Computed values

When tetragonal Zn4ZrSb2As2 [P4/mmm] (-1.5% equibiaxial strain in (001)) is calculated with DFT-PBEsol, the strain perpendicular to the (001) plane is 0.867 %.
We ran DFT-PBEsol on rutile (titanium dioxide) (+3.6% equibiaxial strain in (001)) and found that its strain perpendicular to the (001) plane is -1.953 %.